Simulation summary

Formula  Space group  System  Functional  Remark  Result  experimental value
Sn2TeO5  P-421c, tetragonal  -  HSE06  -  calculated smallest valence-to-conduction band gap at the same k-point 1.972 eV  -
Zr2CoAs2  P63/mmc, hexagonal  -  HSE06  -  density of states within about 0.2 eV of the Fermi energy 0.121 states/eV per atom; largest on-site spin moment 1.153 μ_B  -
Na2InAlS4  I-4  -  PBEsol  -  heat of formation -1.04 eV atom⁻¹  -
C12H12Cl4AuN2  P-1  -  r2SCAN+D3(BJ)  doubtful: a missing or small moment may come from starting with too little spin, or none  density of states within about 0.4 eV of the Fermi energy 0.125 states/eV per atom  -
SeO2  P212121  +3.6% shear strain between [100] and [001]  MGGAC  -  effective mass of electrons 1.34 m0  -
θ-Al2O3  C2/m, monoclinic  shear strain of +1.12% between the [100] and [010] directions  WC  -  directionally averaged hole effective mass (harmonic mean) 3.760 m0; energy relative to the unstrained structure 0.416 meV per atom; σ_shear 1.266 GPa  -
MnNi2Ga3  P4/mmm, tetragonal  -  r2SCAN  not the ground state  elastic constant C33 158.6 GPa; elastic constant C44 89.06 GPa; largest on-site spin moment 3.387 μ_B; Poisson's ratio νH in the Hill approximation 0.339; longitudinal acoustic velocity (polycrystalline average) 4.882 km s⁻¹; speed of sound (shear waves, polycrystal) 2.410 km s⁻¹  -
chalcopyrite CuAlSe2  -  -  HSE06  -  calculated electronic band gap 2.30 eV  band gap = 2.7 eV
BaAl2ZrO6  P21/c, monoclinic  -  PBEsol  -  average volume per atom 13.6 A^3/atom  -
Mg3Al2P4  C2/c, monoclinic  at 6 gigapascals  vdW-DF3-opt1  -  directionally averaged hole effective mass (harmonic mean) 0.450 m0  -
LaGa  Pm-3m, cubic  -  HSE06  -  average volume per atom 26.9 A^3/atom  -
Hf2TaB6  P6/mmm, hexagonal  -  r2SCAN  -  density of states within about 0.2 eV of the Fermi energy 0.182 states/eV per atom; modulus of rigidity (Hill average) 235.3 GPa; polycrystalline Young's modulus (Hill) 551.3 GPa; elastic constant C11 621.4 GPa; elastic constant C12 89.16 GPa; elastic constant C13 164.6 GPa  -
Co2NiAl2  R3m, rhombohedral  -  LDA  -  net magnetic moment μ 0.36 μB/atom  -
ordered Mg0.25Zn0.75Se  P-4m2, tetragonal  -  PET-OMat-S (machine-learned potential)  -  heat of formation -0.84 eV atom⁻¹  -
CoRuNi2Si4  P4mm  -  OFR2  -  calculated electronic band gap 0.00 eV  -
LiLu2FeO6  R-3, rhombohedral  up-up-down magnetic order  PBEsol  doubtful  calculated electronic band gap 0.61 eV  -
chalcopyrite AgAlSe2  I-42d, tetragonal  -  r2SCAN  -  directionally averaged hole effective mass (harmonic mean) 0.517 m0; modulus of rigidity (Hill average) 17.72 GPa; polycrystalline Young's modulus (Hill) 48.36 GPa; elastic constant C11 78.78 GPa; elastic constant C12 51.22 GPa  -
Mg2PdAl  P4/mmm  -3.6% uniaxial strain along [100]  mBEEF  -  average volume per atom 16.6 A^3/atom  -
C8H4As2  P21/c  -  r2SCAN+D4  -  effective mass of electrons 1.27 m0  -
Cu2CoGaSe4  I-42m, tetragonal  -  PBEsol  -  average volume per atom 20.5 A^3/atom  -
B2Al3NP4  R3m, rhombohedral  -  PET-MAD-S 1.6 (machine-learned potential)  -  K0 118 GPa  -
Sn3S2Se2Te2  P3m1, trigonal  ordering with P3m1 symmetry, 33% of pairs unlike  HSE06+D3(BJ)  -  calculated electronic band gap 0.00 eV  -
CoPt2Ni8  C2/m, monoclinic  +0.5% equibiaxial strain in (010)  HISS  -  calculated electronic band gap 0.00 eV  -
Hf4Ni3  P6/mmm  -  MACE-MPA-0 (machine-learned potential)  -  average volume per atom 16.8 A^3/atom  -